Simulation summary

LaAgCdAs2 (lanthanum silver cadmium arsenide) [No. 156]
functional: PET-OMAD-S (machine-learned potential)
bulk modulus B: 68 GPa

Mg4Cd2TeSe5 [No. 1], uniaxial strain ε = -1% along [001]
functional: DFT-PBEsol
ε_s: 8.4

NaAlSe2O8 [C2/m]
functional: DFT-r2SCAN
lowest q = 0 optical phonon frequency ν_opt (minus sign if imaginary): 86.34 1/cm
mean electronic dielectric constant ε_∞: 2.727
mean long-wavelength refractive index: 1.651

LaLi4Ag2 intermetallic [No. 139], keeping the LaPd4Ag2 lattice
functional: LDA+SOC
density of electronic states g(E) within roughly 0.2 eV on either side of the Fermi level: 0.625 states/eV per atom

Pd2Si (palladium silicide) [No. 129]
functional: DFT-r2SCAN
phonon-limited basal-plane resistivity at room temperature: 19.00 uOhm cm
c-axis electron-phonon resistivity at room temperature: 21.93 uOhm cm
EPC constant λ: 0.225
electron mean free path λ (300 K): 16.03 nm
measured: Pd2Si (Fe2P type, P-62m): resistivity 18.9 μΩ cm (single crystal, in the basal plane, 298 K); Pd2Si (P-62m): resistivity 13.73 μΩ cm (single crystal, along c, 293 K)

WPd4 intermetallic [No. 87]
functional: DFT (LDA)
mean atomic volume: 14.2 Å³ per atom

Sn3Ge4C [No. 156]
functional: BEEF-vdW
density of electronic states g(E) within roughly 0.2 eV on either side of the Fermi level: 0.131 states/eV per atom

Zn3SnTe4 [I-42m]
functional: DFT-PBEsol
mean atomic volume: 31.6 Å³ per atom

Cs4Au2PSb [Amm2]
functional: PET-MAD-S 1.6 (machine-learned potential)
remark: without LO-TO splitting
highest optical phonon frequency at Γ: 299 1/cm

Zr4Ta4Se3S [No. 107]
functional: rVV10
density of electronic states g(E) within roughly 0.4 eV on either side of the Fermi level: 0.566 states/eV per atom
VRH shear modulus G: 49.16 GPa
Young's modulus (Voigt–Reuss–Hill average): 122.3 GPa
single-crystal elastic constant C11: 269.9 GPa
single-crystal elastic constant C12: 27.07 GPa
single-crystal elastic constant C13: 43.83 GPa

BP [P63/mmc]
functional: DFT-HSE06
remark: doubtful: it includes the strain energy of another functional's geometry
energy relative to zinc blende: 1364 meV per atom

Pb2GaNbO6 (lead gallium niobium oxide) [No. 123]
functional: DFT-PBEsol
remark: without LO-TO splitting
highest optical phonon frequency at Γ: 715 1/cm